First-principles data

[r2SCAN with semicore states] InGaZnO4 in the amorphous phase, Zn atom (bonded to 4 O at 1.92 to 2.00 Å), defect-free, quenched sample 8 (remark: such values missed their lab check; a learned potential made the glass): ⁶⁷Zn quadrupole coupling C_Q (eQV_zz/h) = -15.6 MHz